Computed values

| crystal | symmetry | case | theory | κL along a [W m⁻¹ K⁻¹] | lattice thermal conductivity along the b axis [W m⁻¹ K⁻¹] | phonon thermal conductivity parallel to c [W m⁻¹ K⁻¹] |
|---|---|---|---|---|---|---|
| Cu2SrO3 | Cmmm | at T = 300 K | r²SCAN | 12 | 8.3 | 4.3 |
| SnEuSbO6 | P312 | at T = 300 K | r²SCAN | 9.8 | 9.8 | 7.4 |